Within PBEsol+D3(BJ), a neutral Se-on-Sb antisite in β-KP2SbSe6 (space group P21) (40-atom cell, from the pure elements) (remark: doubtful: it includes the strain energy of another functional's geometry) is found to have an E_f of 1.8 eV.
Within MACE-MPA-0 (machine-learned potential), C substituting for O (next to 5 Hf and 1 Zr) in Hf3ZrO (space group P1) (1 in 6) is found to have a substitutional energy of 4.0 eV.
The point defect v(Pd)^{0} (site 3 of 4) in PtPd9Zn2 (space group #123) (48-atom simulation cell, with respect to the elemental phases) was studied in DFT (PBEsol), where its E_f equals 1.3 eV.
The point defect C(N) in ordered Hf0.5Zr0.5N (space group #187) (doped with 5.56% carbon) was studied in DFT (PBEsol), where its density of states within about 0.4 eV of the Fermi energy equals 0.254 states/eV per atom.
Within DFT (LDA), the (110) surface of Al2AsBi (space group I-42d) (8.5 Å film) is found to have a surface formation energy of 0.7 J/m².
A neutral Zr vacancy (11-fold site) in Zr6SnBi2 (space group P31m) (27-atom cell, from the pure elements) was studied in DFT (LDA) (remark: doubtful: it includes the strain energy of another functional's geometry), where its E_f equals 2.2 eV.
Within DFT (LDA), Cl substituting for O (site 2 of 5) in MgZn4O5 (space group R3m) (1 in 20) (remark: doubtful: it includes the strain energy of another functional's geometry) is found to have a substitutional energy of 2.7 eV.
Within MACE-MPA-0 (machine-learned potential), the (110) surface of BaSr (space group Fd-3m) (10.1 Å film) is found to have a surface formation energy of 0.3 J/m².
Within hybrid DFT (HSE06), W2SO5 (space group P4mm) (remark: doubtful: the cell and its end members may not have kept one structure) is found to have a mixing energy relative to WO3 and WS3 in the P4/nmm structure of 9.751 meV atom⁻¹.
The (100) surface of CsCNSe (space group Pnma) (12.1 Å film) was studied in DFT (PBEsol), where its calculated bandgap equals 3.8 eV.
Within DFT (PBEsol), V substituting for Ti in TiSi3C4 (space group Amm2) (1 in 6) (remark: doubtful: the moment doesn't fit the electron count, so bands are partly filled on this k-mesh) is found to have a net spin magnetic moment per cell of 0.657 μ_B and a largest local magnetic moment (spin contribution) of 0.349 μ_B.
CdHgZn2Te4 (space group Amm2) was studied in DFT (r2SCAN), where its calculated widest gap in the density of states around E_F equals 0.755 eV and its calculated HOMO-LUMO gap equals 0.755 eV.
Within DFT (r2SCAN), the point defect Bi(Si) (next to 2 Co, 2 Ni and 1 Si) in Hf2CoNi3Si4 (space group #115) (doped with 6.25% bismuth) (remark: doubtful) is found to have a net spin magnetic moment per cell of 4.099 μ_B.
The (11-20) surface plane of GaBNP (space group #156) (9.5 Å thin film) was studied in MS0, where its E_vac − E_VBM equals 5.3 eV.
NbSn2Se5S (space group Cm) was studied in r2SCAN+D3(BJ)-ATM, where its density of states within about 0.4 eV of the Fermi energy equals 0.262 states/eV per atom and its mixing energy relative to NbSn2S6 and NbSn2Se6 in the C2/m structure equals -5.266 meV atom⁻¹.
LiSnBr3 (space group #11) was studied in HISS, where its calculated bandgap equals 3.5 eV.
The (10-10) surface plane of KFeMo2O8 (space group #164) (4.9 Å thin film) was studied in DFT (r2SCAN), where its surface formation energy equals 2.0 J/m².
Li2SrAsH (space group #63) was studied in DFT (PBEsol), where its bulk elastic modulus equals 40 GPa.
Within OFR2, Ta5CdSe12 (space group Cm) (middle pair) is found to have a density of states within about 0.4 eV of the Fermi energy of 0.515 states/eV per atom.
Within optB88-vdW, a neutral Pt-on-Bi antisite (site 1 of 2) in Sr8PtBi5 (space group I-4) (28-atom cell) is found to have a density of states within about 0.4 eV of the Fermi energy of 0.501 states/eV per atom.
K2NaPb2Cl8 (space group P-1) was studied in DFT (r2SCAN), where its formation energy from the elements equals -1.6 eV atom⁻¹.
Within DFT (r2SCAN), SnC (space group #166) is found to have an a-axis length of 3.556 Å and a cell parameter along the c axis of 18.28 Å.
The (110) surface plane of GaGe2Bi (space group #122) (8.5 Å thin film) was studied in hybrid DFT (HSE06), where its calculated bandgap equals 0.0 eV.
Zr3TaSe7Te (space group Cm) was studied in r2SCAN+D3(BJ), where its a-axis length equals 14.23 Å, its b equals 3.719 Å and its cell parameter along the c axis equals 12.92 Å.
Within r2SCAN+SOC, a sheet of Mn2GeBr6 (space group #12) (1-layer-thick film) is found to have a calculated bandgap of 2.8 eV.
Within DFT (LDA), the (001) surface plane of TiSnS4 (space group #14) (9.1 Å thin film) is found to have a surface formation energy of 0.2 J/m².
The (11-20) surface plane of CsLaSTe (space group #160) (11.2 Å thin film) was studied in HISS, where its calculated bandgap equals 2.6 eV.
Within optPBE-vdW, a neutral La vacancy in LaGaSe2 (space group C2) (32-atom cell, from the pure elements) (remark: doubtful: it includes the strain energy of another functional's geometry) is found to have an E_f of 5.6 eV.
The (010) surface plane of Ba5ZnIn2 (space group #55) (7.1 Å thin film) was studied in DFT (r2SCAN), where its surface formation energy equals 0.3 J/m².
CSi7 (space group #12) was studied in PET-OMat-S (machine-learned potential), where its volume per atom equals 19 A^3/atom.
Within DFT (r2SCAN), a neutral Zr-on-Si antisite (next to 6 Sc and 3 Zr) in ScZrSi (space group P-62m) (27-atom cell) is found to have an average outward displacement of the defect's nearest neighbors of 0.068 Å and a max. displacement of host atoms of 0.139 Å.
Within BEEF-vdW, Ba4S3O (space group #215) is found to have a formation energy from the elements of -2.1 eV atom⁻¹.